Simulation summary

When Ta2B in I4/mcm (element: B, hole: whole) is calculated with r²SCAN, with a whole hole, the first inflection point of the B K-edge with a full core hole is 187.8 eV, the position of the first B K-edge XANES peak (full core hole) is 195.5 eV, the full-core-hole (FCH) B 1s photoabsorption cross section at the lowest-energy peak is 3.677 Mb and the B K-edge XAS energy at maximum intensity, E_max (FCH) is 195.5 eV.